Calculated properties

Task: estimate the PBEsol result for AuInGeO4 in I-4 (remark: without LO-TO splitting).
Answer: ω_max(Γ) 717 1/cm

Task: estimate the PBEsol result for Ag2ZnSiS4 in Pmn21 (+2% biaxial strain in the (001) plane) (remark: without LO-TO splitting).
Answer: ω_max(Γ) 508 1/cm

Q: What does r²SCAN+rVV10 give for Sn2PtS6 in P-3m1 (on the lattice of Sn2PtSe6)?
A: The theoretical smallest direct gap is 1.457 eV.

Q: What does PET-OMat-S (machine-learned potential) give for Hf2Zr3In in P4/mmm (remark: without LO-TO splitting)?
A: The ω_max(Γ) is 163 1/cm.

Task: estimate the BEEF-vdW result for CuAu2PdIn in P3m1 (remark: doubtful: this method may have relaxed the cell to another structure than the given one).
Answer: atomic volume 19.3 A^3/atom

Q: What does TPSS give for RhRu in Pm-3m?
A: The density of states within about 0.2 eV of the Fermi energy is 1.718 states/eV per atom, the average vF is 3.449 10⁵ m/s, the spin polarization P close to the Fermi level is -27.47 % and the max. atomic spin moment ms is 0.565 Bohr magnetons.

Q: What does HSE06 give for BaSb2O6 in P4/mmm (remark: doubtful)?
A: The theoretical bandgap energy is 0.53 eV.

Task: estimate the r²SCAN result for TiRh7 in Fm-3m (+3% biaxial strain in the (001) plane) (remark: without LO-TO splitting).
Answer: ω_max(Γ) 243 1/cm

Task: estimate the MACE-MPA-0 (machine-learned potential) result for Sr2Cd2SiGe in P4mm.
Answer: lowest Γ-point phonon frequency excluding acoustic modes (imaginary reported as negative) 79.32 1/cm

Q: What does r²SCAN+SOC give for Sr2Fe2OS2Cl2 in I4/mmm (-1% uniaxial strain along [001])?
A: The density of states within about 0.2 eV of the Fermi energy is 0.341 states/eV per atom, the max. atomic spin moment ms is 3.572 Bohr magnetons and the largest single-atom μ_orb (magnitude) is 0.039 Bohr magnetons.

Task: estimate the r²SCAN result for AuCuIn4 in I422.
Answer: bulk resistivity at room temperature 11.4 uOhm cm

Q: What does optB88-vdW give for Mg3Cd3Se5Te in P3m1 (-0.8% uniaxial strain along [0001])?
A: The theoretical bandgap energy is 0.46 eV.